First-principles data

monoclinic HfO2 (P21/c), Ca on Hf's site next to a vacancy of O, on the O site with 3 Hf neighbours at a mean 2.08 Å, net spin 1 μB at charge -1 and 0 μB at charge -2, in a metastable form at charge -2; HISS (remark: such values missed their lab check); ΔE_rel at q = -1, initial geometry q = -2 1.02 eV; Huang–Rhys factor on the q = -1 potential energy surface, starting from the q = -2 structure 29; effective harmonic phonon energy of the q = -1 potential energy curve in the -1/-2 configuration coordinate diagram 29 meV; ΔE_rel at q = -2, initial geometry q = -1 0.95 eV; Huang–Rhys factor on the q = -2 potential energy surface, starting from the q = -1 structure 27; effective harmonic phonon energy of the q = -2 potential energy curve in the -1/-2 configuration coordinate diagram 28 meV
4H-SiC (P6_3mc, no. 186), (V_C + O_C) complex, on the hexagonal site of C and the quasi-cubic site of C, net spin 0 μB at charge 0 and 1 μB at charge -1, in a metastable form at charge 0; hybrid DFT (HSE06) (remark: such values missed their lab check); ΔE_rel at q = 0, initial geometry q = -1 0.37 eV; Huang–Rhys factor on the q = 0 potential energy surface, starting from the q = -1 structure 6.8; effective harmonic phonon energy of the q = 0 potential energy curve in the 0/-1 configuration coordinate diagram 48 meV; ΔE_rel at q = -1, initial geometry q = 0 0.32 eV; Huang–Rhys factor on the q = -1 potential energy surface, starting from the q = 0 structure 6.0; effective harmonic phonon energy of the q = -1 potential energy curve in the 0/-1 configuration coordinate diagram 43 meV
β-Ga2O3, K_Ga defect, on the Ga site with 4 O neighbours at a mean 1.84 Å, net spin 4 μB at charge +2 and 3 μB at charge +1, in a metastable form at charge +1; DD-r2SCAN (remark: the same atoms are lower as another defect; the spin is unsure; such values missed their lab check); ΔE_rel at q = +2, initial geometry q = +1 1.24 eV; Huang–Rhys factor on the q = +2 potential energy surface, starting from the q = +1 structure 31; effective harmonic phonon energy of the q = +2 potential energy curve in the +2/+1 configuration coordinate diagram 34 meV; ΔE_rel at q = +1, initial geometry q = +2 1.36 eV; Huang–Rhys factor on the q = +1 potential energy surface, starting from the q = +2 structure 32; effective harmonic phonon energy of the q = +1 potential energy curve in the +2/+1 configuration coordinate diagram 37 meV